DFT results

formula & symmetry & case & functional & remark & result \\
\hline
CuAgCdMg & F222 & - & MS0 & doubtful: it includes the strain energy of another functional's geometry & enthalpy of mixing ΔH$_{mix}$ from the I4/mmm end members MgAg$_2$Cu and MgCd$_2$Cu -22.61 meV/atom \\
Rh$_2$RuFeLa$_4$Ge$_8$ & Cm & - & r²SCAN & - & volume per atom 20 A^3/atom \\
HgMgSe$_2$ & Pna2$_1$ & (1 0 0) surface plane, 3.7 Å thin film & TM & doubtful: it includes the strain energy of another functional's geometry & surface formation energy 0.3 J m-2 \\
AuMg$_3$ & P6$_3$cm & - & TM & doubtful: it includes the strain energy of another functional's geometry & E$_{form}$ -0.3 eV/atom \\
Nb$_6$Mg$_3$O$_{11}$ & P-3m1 & Y$_{Mg}$ center (6-fold site), 1-in-6 replacement & r²SCAN & - & lattice parameter a 6.058 angstrom; lattice constant c 7.608 angstrom; doped-site bond distance d$_{avg}$, averaged over the 6 nearest neighbours 2.219 angstrom; change in average atomic volume 2.182 % \\
ZrCo2Al & Fm-3m & (110) surface, 4.2 Å film & LDA & - & WF 4.1 eV \\
VNbNa$_2$S$_4$ & P-6m2 & neutral v$_{S}$ center (3-fold site), 32-atom cell, chemical potentials of the pure elements & PET-OMat-S (machine-learned potential) & doubtful: a label or description may not fit the structure that was computed & E$_{form}$ 3.1 eV \\
melilite-type FeBa$_2$Ge$_2$O$_7$ & - & neutral V$_{Ba}$ center, 48 atoms/cell & r²SCAN & - & total spin moment m$_s$ of the cell 18 μ_B; maximum local spin moment 3.726 μ_B \\
HfYN$_2$ & R-3m & - & SevenNet-0 (machine-learned potential) & - & E$_{form}$ -1.8 eV/atom \\
InAg$_5$ & R32 & Cd$_{In}$ center, 1-in-4 replacement & LDA & doubtful: it includes the strain energy of another functional's geometry & substitution energy 0.0 eV \\
Mo$_4$V & C2/m & (0 0 1) surface plane, 8.0 Å thin film & LDA & - & density of states within about 0.2 eV of the Fermi energy 0.861 states/eV per atom \\
Sr2PbSnO6 & P21/c & - & GW (G0W0 from PBEsol) & - & theoretical largest eigenvalue gap in the neighborhood of the Fermi level 2.063 eV; theoretical HOMO-LUMO energy gap ΔE$_{HL}$ 2.063 eV \\
CrAgO$_3$F & C2/m & nanosheet, 1-layer slab & rVV10 & - & E$_{form}$ -1.5 eV/atom \\
Ir$_2$MnV & P4/mmm & Rh$_{Ir}$ center, 1-in-16 replacement & r²SCAN & doubtful & substitution energy 0.2 eV \\
HfCrAl6 & P4/mmm & - & r²SCAN & - & lattice parameter a 3.883 angstrom; lattice constant c 8.417 angstrom \\
Pt$_3$Ti$_2$Hf$_3$ & P6$_3$/mcm & - & v2-sregTM & - & density of states within about 0.4 eV of the Fermi energy 0.904 states/eV per atom \\